H/Si(110) surface, H-covered everywhere but the reaction site, reaction AlCl3(g) → AlCl2* + Cl* (dissociative adsorption) at two bonded surface atoms (bare Si and bare Si), 1.25 nm² simulation cell by HSE06-D3(BJ)//r²SCAN+rVV10 (remark: r2SCAN+rVV10 missed its lab check on barriers; a higher saddle may lie on the way; the saddle covers only a later part of the step; the saddle covers only part of the step) → activation energy for the back reaction 0.03 eV
a Si dangling bond (backed by two O and one Si) near the interface of SiO2 on Si(111), 1.4 Å into the amorphous SiO2 from interface 1, total charge 0, reaction: Si• + H2O → Si-OH + H by HISS (remark: one path at one site in one model; the bonds that change differ from those named; the released atom ends up bonded, not free; an end point may not be fully relaxed; the path dips below its end; only one step of a longer route, starting from an intermediate; not checked against measurements) → barrier height for the reverse reaction 0.77 eV